Calculated properties

At the BLYP level, a silicon substitutional on gallium in GaInS₃ (R3c) (1 in 8) (remark: doubtful: it includes the strain energy of another functional's geometry) shows a substitution energy E_sub of 0.82 eV.

At the PET-MAD-S 1.6 (machine-learned potential) level, Na substituting for Ca in CaLi2 (I41/amd) (1 in 8) shows a substitution energy E_sub of 0.19 eV.

According to PBE, a germanium substitutional on aluminum (site 2 of 4) in Al₂GaN₃ (Cm) (1 in 8) has a substitution energy E_sub of 4.55 eV.

According to AM05, an indium substitutional on zinc (site 5 of 7) in S₄Se₂TeZn₇ (R3m) (1 in 21) (remark: doubtful: it includes the strain energy of another functional's geometry) has a substitution energy E_sub of 1.43 eV.

According to vdW-DF-cx, Cl substituting for S (site 4 of 5) in ZnS (Cm) (1 in 15) (remark: doubtful: it includes the strain energy of another functional's geometry) has a substitution energy E_sub of 1.80 eV.

At the r²SCAN level, a tin substitutional on aluminum (6-fold site) in Al₂N₆Sc₃Y (C2) (1 in 6) shows a substitution energy E_sub of 3.56 eV.

At the PBE+D3(BJ) level, an arsenic substitutional on selenium (site 2 of 3) in BiSb₃Se₃Te₃ (Cm) (1 in 9) shows a substitution energy E_sub of 0.92 eV.

According to LDA, an aluminum substitutional on cobalt (next to 4 Co, 4 Ni and 4 Pt) in Co₃FeNi₃Pt (P4̄m2) (1 in 12) (remark: doubtful: it includes the strain energy of another functional's geometry) has a substitution energy E_sub of -1.66 eV.